Calculated properties

ordered Mg₁.₅Zn₀.₅In (space group #72) | DFT-r2SCAN | L* 91 | CIELAB a* (+ red, − green) -1 | b* (CIELAB color) -2 | metric chroma C*_ab 2
Au₂Nb₃Ta₄ (space group #12) | DFT-r2SCAN | L* 81 | CIELAB a* (+ red, − green) 1 | b* (CIELAB color) 4 | metric chroma C*_ab 4
Sr₆P₂ON (space group #12) | r2SCAN+rVV10 | L* 49 | CIELAB a* (+ red, − green) -1 | b* (CIELAB color) -15 | metric chroma C*_ab 15
NiPd3 (space group I4/mmm) | DFT-r2SCAN | L* 87 | CIELAB a* (+ red, − green) 2 | b* (CIELAB color) 4 | metric chroma C*_ab 4
Au₄Mg₂Sr₂Ba₃ (space group #164) | r2SCAN+rVV10 | L* 85 | CIELAB a* (+ red, − green) 1 | b* (CIELAB color) 1 | metric chroma C*_ab 1
In₂MnSbO₈ (space group #65) | r2SCAN+U | L* 49 | CIELAB a* (+ red, − green) -3 | b* (CIELAB color) -1 | metric chroma C*_ab 3
Y3Pt5Si (space group Imma) | DFT-r2SCAN | L* 75 | CIELAB a* (+ red, − green) 1 | b* (CIELAB color) 5 | metric chroma C*_ab 5
MgRuZn6 (space group C2/m) | DFT-r2SCAN | L* 80 | CIELAB a* (+ red, − green) 1 | b* (CIELAB color) -4 | metric chroma C*_ab 4